First-principles data

CH3OH* dissociation to CH2OH* + H* on O/Rh(111) with 11.9 O atoms/nm², surface cell area 1.01 nm² by harmonic transition-state theory on RPBE//rev-vdW-DF2 (remark: the layer rearranges into a higher form than its reference, and a lower one may exist; the barrier may be too high, as the path starts above the reactants' lowest state) → lg(k_rev/s⁻¹) at 300 °C, site-normalised, unit coverages 11.0
CH3OH* dissociation to CH3O* + H* on F/Ir(211) with 12.8 F atoms/nm², surface cell area 1.09 nm² by harmonic transition-state theory on rev-vdW-DF2 (remark: this method missed its lab check on clean surfaces' barriers; the layer rearranges into a higher form than its reference, and a lower one may exist; the barrier may be far too high, as the path may not begin at the reactant's lowest pose) → lg(k_rev/s⁻¹) at 300 °C, site-normalised, unit coverages 7.7